DFT results

Compound; Symmetry; Theory; Remark; Mixing energy relative to Fe3Zn and Fe3Al in the Pm-3m structure [meV per atom]
Fe9AlZn2; P-3m1; PBEsol+SOC; doubtful: it includes the strain energy of another functional's geometry; -0.501